Computed values

LDA+U gives AuTaO3 (R-3c) an electron effective mass of 0.44 mₑ.
PBEsol+D3 predicts that Ba3MgO4 (Cmmm) has an electron effective mass of 0.52 mₑ.